r2SCAN+rVV10//rev-vdW-DF2 run on CH3CHI adsorbed on Rh(111) precovered with 9.9 F per nm², 1.01 nm² cell (remark: the same calculation in rev-vdW-DF2 missed its lab check on clean surfaces; an adsorbed state may be short-lived; the slab's lower magnetic state isn't used) finished: formation energy (against CH4(g), HI(g) and H2(g)) = 0.13 eV
r2SCAN on r2SCAN+rVV10 geometries run on the 180° domain wall on (010) in polar orthorhombic (Pca21) Hf0.982Si0.018O2, with the tetragonal pattern reversed and the polar layers in register, which is locally Pbca, one random arrangement of 168 sites (remark: not checked against measurements) finished: wall energy = -21 mJ/m²
binary-encounter-Bethe (BEB) theory on G0W0 levels//ωB97X-D3(BJ) run on gaseous CHF2CF2CH2F, name: 1,1,2,2,3-pentafluoropropane (remark: not checked against measurements) finished: total electron-impact ionization cross section at 200 eV = 10.5 Å², total electron-impact ionization cross section at 500 eV = 6.88 Å², total electron-impact ionization cross section at 1000 eV = 4.37 Å²
transition-state theory with Eckart tunneling on PW6B95-D3(BJ)//ωB97X-D3(BJ) run on the gas-phase ligand exchange MoH3Cl2 + SiH4 → MoH4Cl + SiH3Cl (remark: not checked against measurements; a lower saddle may exist) finished: log10 of the rate constant in cm³ molecule⁻¹ s⁻¹ (100 °C, high-pressure limit) = -21.9, log10 of the rate constant in cm³ molecule⁻¹ s⁻¹ (200 °C, high-pressure limit) = -20.1, log10 of the rate constant in cm³ molecule⁻¹ s⁻¹ (300 °C, high-pressure limit) = -18.8, log10 of the rate constant in cm³ molecule⁻¹ s⁻¹ (400 °C, high-pressure limit) = -18.0
DFT-HSE06 run on N on O's site near the interface of amorphous Al2O3 on amorphous InGaZn4O7, 2.2 Å into the amorphous InGaZn4O7 from interface 1, at a site bonded to 4 Zn (remark: one site in one model; includes a wider rearrangement of the stack; this method missed its lab check) finished: vertical level above valence band of amorphous InGaZn4O7 (charge +5 to +4) = 2.58 eV, relaxation energy after the vertical transition (charge +5 to +4) = 1.43 eV, vertical level above valence band of amorphous InGaZn4O7 (charge +4 to +5) = -0.30 eV, relaxation energy after the vertical transition (charge +4 to +5) = 1.46 eV, mass-weighted displacement ΔQ between the charge states (+5/+4) = 4.5 amu^½ Å
rev-vdW-DF2 run on reaction SiCH3* → CH3* + Si* on Si-terminated NbSi2(10-12) precovered with 9.8 C per nm², in-plane cell area 1.53 nm² (remark: this method missed its lab check on clean surfaces' barriers; the layer has a lower arrangement that the search missed; the surface itself rearranges; counts from the reactant's rearranged layer; the top may be too high, as its layer is in a higher form than the reactant's; the search may have missed a lower arrangement of the layer; may include a further rebuilding of the surface; the layer is metastable) finished: energy of the transition state less that on the clean surface, both relative to the gas = 1.56 eV
ωB97M-V//ωB97X-D3(BJ) run on gas-phase dissociative electron attachment e⁻ + P(NHMe)3 → P(NHMe)2⁻ + NHMe (remark: not checked against measurements) finished: thermochemical threshold energy at 0 K = 2.76 eV
DFT-HSE06 run on wurtzite aluminum nitride (space group P63mc), substitutional lithium impurity at the aluminum site (LiAl), charge 0, spin 1, about Cs symmetry, nucleus: N with 3 Al at 1.89 to 1.91 Å and 1 Li at 2.20 Å, with the most spin, mean of 2 alike finished: principal ¹⁴N hyperfine value (smallest in size) = -6.68 MHz, principal ¹⁴N hyperfine value (middle in size) = -7.06 MHz, principal ¹⁴N hyperfine value (largest in size) = 44.5 MHz, core-polarization part of the isotropic ¹⁴N hyperfine coupling = -17.0 MHz
RPBE//r2SCAN+rVV10 run on H-terminated Si0.5Ge0.5(100)-(2×1) with one H per dimer atom, etch step (*Si)Si(OH)3 + H2O(g) → *SiH + Si(OH)4(g) (H2O breaking the last Si-Si back bond; once the site has reacted with 2 H2O), Si site with initial bond lengths Si–O 1.63, 1.64, 1.64 Å and Si–Si 2.35 Å, 2.35 Å bond cleaved, 1.22 nm² cell (remark: not checked against measurements; may include the relief of strain in an etched pit; one random arrangement of the alloy) finished: reaction energy (from the separated reactants to the separated products) = -1.52 eV, reaction energy (from the separated reactants to the adsorbed products, before desorption) = -1.25 eV, desorption energy of the gaseous product = -0.27 eV
PBEsol ΔSCF on HSE06 geometries run on Si4O5N2 on Si(001), O atom (bonded to 2 Si at 1.62 to 1.64 Å with an angle of 167°; 5.4 Å from the defect's centre; 0.5 Å into the amorphous Si4O5N2 from the interface) at an N vacancy (charge 0; spin moment 1 μB; 1.6 Å into the amorphous Si4O5N2 from the interface) in a stack (remark: atoms' shifts narrowly missed their lab check; one small model of the interface; the carrier is trapped on other atoms nearby) finished: initial-state part of the O 1s shift (relative to the same atom without the defect) = -0.05 eV, final-state (screening) part of the O 1s shift (relative to the same atom without the defect) = 0.00 eV
DFT-r2SCAN run on ceria (cerium dioxide), gold interstitial defect (Au_i) (remark: the spin is unsure; a lower state may be missing; this charge state isn't settled) finished: local moment on the Au atom (charge 0, in its PAW sphere) = 0.03 μB
transition-state theory with Eckart tunneling on r2SCAN-D4//ωB97X-D3(BJ) run on gas-phase formation of Al(C2H5)2(CH3S) and C2H6 from Al(C2H5)3 and CH3SH by protonolysis (remark: the same calculation in ωB97M-V missed its lab check on rates) finished: log10 of the rate constant in cm³ molecule⁻¹ s⁻¹ (100 °C, high-pressure limit) = -13.0, log10 of the rate constant in cm³ molecule⁻¹ s⁻¹ (200 °C, high-pressure limit) = -13.4, log10 of the rate constant in cm³ molecule⁻¹ s⁻¹ (300 °C, high-pressure limit) = -13.6, log10 of the rate constant in cm³ molecule⁻¹ s⁻¹ (400 °C, high-pressure limit) = -13.7
DFT-r2SCAN run on O vacancy capturing one H in amorphous Sn-Zn-O (Sn:Zn = 2:1), site-averaged value (remark: a learned potential made the glass; not checked against measurements; leaves out levels buried in the valence band, so may be too shallow; some of its traps are shallow in r2SCAN, and may ionise in a larger cell) finished: filled Kohn-Sham defect level relative to the conduction band minimum (charge -1) = -0.20 eV
harmonic transition-state theory on RPBE//rev-vdW-DF2 run on reaction Al(N(CH3)2)3* → Al(N(CH3)2)2* + N(CH3)2* on Al-terminated θ-CuAl2(001) precovered with 6.6 I per nm², in-plane cell area 1.83 nm² (remark: the surface itself rearranges; only an estimate, as no saddle converged; may be too fast, as any rise to the separated fragments isn't counted; further bonds break past the saddle) finished: log10 of the reaction probability per collision from the gas (300 °C, if the layer doesn't block it) = -44.6
DFT-r2SCAN run on 2 H added to a Ga vacancy near the interface of a-Al2O3 deposited on a-InGaZnO4, a-InGaZnO4 side of interface 1, d = 2.2 Å (remark: one site in one model; the glass itself may hold the carrier; the passivant doesn't stay bonded at the defect; includes a wider rearrangement of the stack; an unsure charge correction; the same calculation in HSE06 missed its lab check) finished: transition level above valence band of amorphous InGaZnO4 (+5/+1) = 0.16 eV, transition level above valence band of amorphous InGaZnO4 (+1/-1) = 0.59 eV
DD-PBE0 on r2SCAN+rVV10 geometries run on perovskite-type BaTiO3 in which yttrium replaces 2 of the barium atoms and aluminum replaces 2 of the titanium atoms in 8 formula units, one quasirandom arrangement, vanishing stress tensor, sp. gr. Cm (remark: not checked against measurements) finished: calculated band gap = 3.78 eV
DD-PBE0 on HSE06 geometries run on 4H-silicon carbide (space group P63mc), boron–magnesium defect pair (BSi–MgSi), 4H polytype, charge -1, spin 1, on the quasi-cubic site of Si and the quasi-cubic site of Si, about C1 symmetry, nucleus: Mg with 4 C at 2.08 to 2.16 Å, part of the defect, 2.16 Å from the atom with the most spin (remark: the ground state is unsure; the isotropic part lacks core polarization) finished: isotropic ²⁵Mg hyperfine coupling a = 2.85 MHz, axial ²⁵Mg hyperfine coupling b (A∥ = a + 2b) = 1.65 MHz
optB86b-vdW on r2SCAN geometries run on titanium silicocarbide (Ti3SiC2) (space group P63/mmc), substitutional indium impurity at the carbon site (InC) (remark: not checked against measurements) finished: solution energy (against bulk In and diamond) = 7.40 eV
LAK on r2SCAN geometries run on Zn2SnO4 (P4122) with 6.25% of the Zn sites occupied by Ge (1.5×10²¹ cm⁻³), periodically repeated neutral dopants, site with 4 O neighbors and point symmetry 2, r2SCAN lattice constants of the pristine host, no SOC (remark: not checked against measurements; another form is close in energy, and other methods may prefer it; the conduction band edge is ill-defined) finished: shift on doping of the lowest level into which the conduction band edge splits = -0.915 eV, spectral weight of the lowest level into which the conduction band edge splits = 56 %, shift on doping of the second-lowest level into which the conduction band edge splits = 0.826 eV, spectral weight of the second-lowest level into which the conduction band edge splits = 42 %
PBEsol on r2SCAN geometries run on Ti-site B in amorphous TiB2, sample mean, one value per site (remark: not checked against measurements; a learned potential made the glass; some hops don't start from their lowest state; some hops differ from the host atom's; some hops end in hardly any well; only 2 sites gave a value; sites were chosen for an easy hop of the host's atom) finished: activation energy of the vacancy hop relative to Ti's own (barrier difference less binding) = -1.00 eV
r2SCAN+rVV10//rev-vdW-DF2 run on SiHI2 adsorbed on Si-terminated MnP-type RhSi(011) (axes b < a < c) precovered with 4.4 PF3 per nm², in-plane cell area 1.58 nm² (remark: the same calculation in rev-vdW-DF2 missed its lab check on clean surfaces) finished: formation energy (against HI(g), SiH4(g) and H2(g)) = -1.84 eV
LAK on r2SCAN geometries run on non-crystalline In–Ga–Zn oxide with [In]:[Ga]:[Zn] = 3:1:1, O atom (bonded to 1 In, 1 Ga and 2 Zn; 3.42 Å from the defect) at an O vacancy (charge 0; the missing O was bonded to 2 In and 2 Zn; nearest metals In at 1.6 Å, In at 1.8 Å, Zn at 2.3 Å, Zn at 2.5 Å and Zn at 3.2 Å) (remark: such values missed their lab check; a learned potential made the glass; includes a lasting rearrangement of the glass) finished: quadrupole coupling C_Q of ¹⁷O = -2.52 MHz
DFT-r2SCAN run on polar orthorhombic Hf0.5Zr0.5O2 (space group Pca2_1) with 6.25% of the cations replaced by Mg and 12.5% by Nb, zero stress, one Hf13Zr13Nb4Mg2O64 SQS supercell, best unconstrained minimum-energy path found for switching 32 f.u. (remark: not checked against measurements) finished: switching barrier = 33.6 meV per formula unit
DFT-r2SCAN run on amorphous ternary oxide containing indium and gallium in a mole ratio of 1 to 5, O atom (bonded to 3 Ga; 3.60 Å from the defect) at interstitial H (charge -1; as a hydroxyl; nearest metals Ga at 2.5 Å, In at 2.7 Å, Ga at 2.7 Å, Ga at 2.9 Å and Ga at 2.9 Å) (remark: not checked against measurements; a learned potential made the glass; metals trap two of the electrons, and in HSE06 such forms are almost never as stable as charge +1; without the cell's charged background, about 0.2 eV higher per unit of positive charge; with the core hole its sign may differ) finished: initial-state O 1s binding-energy shift (relative to its element's mean in the defect-free film) = 0.41 eV, initial-state O 1s binding-energy shift (relative to the same atom without the defect) = 0.00 eV